Computed values

With r2SCAN+rVV10, we obtain for N-adsorbed Si(100) (θ = 1.7 N/nm², clean starting surface: p(2×2), buckled dimers) (1.18 nm² surface cell) (remark: a rebuilt layer, which a real surface needn't reach) a number of back bonds broken in the simulation cell of 3.

With r2SCAN+rVV10, we obtain for initially bare Rh(100), after adsorbing 13.9 S per nm² (1.15 nm² cell) (remark: a rebuilt layer, which a real surface needn't reach; its electronic state is in doubt; r2SCAN+rVV10's magnetism here may be an artefact) a number of back bonds broken in the simulation cell of 64.

Calculations on an otherwise bare anatase TiO2(001) slab carrying 3.1 adsorbed HBr per nm² (1.28 nm² surface cell) with r2SCAN+rVV10 (remark: a rebuilt layer, which a real surface needn't reach; the starting surface has a lower form) yield a number of back bonds broken in the simulation cell of 3.

Calculations on Ge(100)-(2×1), with one H on each dimer atom, after replacing 4.7 H per nm² by Br (1.28 nm² cell) with r2SCAN+rVV10 yield a number of back bonds broken in the simulation cell of 0.

With r2SCAN+rVV10, we obtain for the clean Ir(100) surface after uptake of 13.6 Cl atoms/nm² (1.18 nm² surface cell) (remark: a rebuilt layer, which a real surface needn't reach) a number of back bonds broken in the simulation cell of 16.

With r2SCAN+rVV10, we obtain for GaAs (110) surface, bare before adsorption, with 4.4 × 10¹⁴ H atoms/cm² adsorbed (1.35 nm² surface cell) a number of back bonds broken in the simulation cell of 0.

Calculations on InP (110) surface, bare before adsorption, with 1.4 × 10¹⁴ I atoms/cm² adsorbed (1.47 nm² surface cell) with r2SCAN+rVV10 yield a number of back bonds broken in the simulation cell of 0.

Calculations on initially bare β-Si3N4(10-10), after replacing 2.3 N per nm² by 3 Cl each (1.32 nm² cell) with r2SCAN+rVV10 (remark: a rebuilt layer, which a real surface needn't reach) yield a number of back bonds broken in the simulation cell of 6.

Calculations on the clean Al(100) surface after uptake of 6.3 S atoms/nm² (1.27 nm² surface cell) with r2SCAN+rVV10 (remark: a rebuilt layer, which a real surface needn't reach) yield a number of back bonds broken in the simulation cell of 8.

With r2SCAN+rVV10, we obtain for 4H-SiC(000-1) terminated by one H per top-layer C atom, after adsorption of 4.1 HCl nm⁻² (0.98 nm² surface cell) (remark: a rebuilt layer, which a real surface needn't reach; on the hexagonally stacked one of this polytype's two terraces) a number of back bonds broken in the simulation cell of 4.

Calculations on GaN(10-10), with one NH2 on each top Ga and one H on each top N, after adsorbing 6.1 HCl per nm² (0.99 nm² cell) with r2SCAN+rVV10 yield a number of back bonds broken in the simulation cell of 0.